Computed values

At the LDA level, InAl2BSb4 (space group R3m) shows a volume of 26.9 A^3/atom.